DFT results

Within PET-OMAD-S (machine-learned potential), Ti3C2Ga MAX phase is found to have a second-order elastic constant C44 of 117.8 GPa, a ν_H of 0.207, a longitudinal sound speed in the polycrystalline material of 7.594 km/s, a transverse wave speed c_T in a polycrystalline solid of 4.617 km/s and a Θ_D (elastic) of 659.4 K.